First-principles data

BaMn3Ti18O38 (space group R-3) by r2SCAN+U -> formation energy -3.2 eV/atom
SnAuNi (space group Pnma) by r2SCAN+rVV10 -> formation energy -0.2 eV/atom